DFT results

Q: What does DFT-PBEsol give for a rutile TiO2/SnO2 (101) superlattice (1 and 3 cation planes in turn, stress-free, space group Pc, the ideal rutile cell's axes) (remark: not checked against measurements; undoped rutile TiO2 comes out much too soft)?
A: The average Ti polar off-centering along a is 0.147 angstrom, the average polar displacement of Ti along b is 0.000 angstrom, the mean Ti polar displacement along the c axis is 0.067 angstrom and the ionic polarisation using formal charges is 7.5 μC cm⁻².

Task: estimate the r2SCAN+rVV10 result for perovskite BaTiO3 with 4 Pb for Ba in 8 formula units (one quasi-random cell, stress-free, space group P42mc, pseudocubic axes a ≤ b ≤ c) (remark: not checked against measurements; includes local shifts around the defects).
Answer: average Ti polar off-centering along a 0.000 angstrom, average polar displacement of Ti along b 0.000 angstrom and mean Ti polar displacement along the c axis 0.250 angstrom